DFT results

Task: estimate the PBEsol on HSE06 geometries result for Al-site Mg in theta-Al2O3 (space group #12) (charge 0, spin 1/2, on the Al site with 6 O at a mean 1.93 Å, about C1 symmetry, nucleus: Al with 6 O at 1.87 to 1.96 Å, 1.96 Å from the atom with the most spin) (remark: HSE06, which gave the structure, may spread the hole too far).
Answer: quadrupole coupling constant CQ(²⁷Al) 2.89 MHz and spin-up minus spin-down electron count in the atom's Voronoi cell -0.004 electrons

Q: What does DD-PBE0 on HSE06 geometries give for N-site C adjacent to Al-site Li in Al1 N1 (charge 0, spin 1/2, about Cs symmetry, nucleus: Al with 3 N at 1.84 to 2.01 Å, 1 C at 1.90 Å and 2 Al at 2.53 Å, 1.9 Å from the atom with the most spin) (remark: this charge is never the stable one)?
A: The quadrupole coupling constant CQ(²⁷Al) is 17.6 MHz and the spin-up minus spin-down electron count in the atom's Voronoi cell is 0.005 electrons.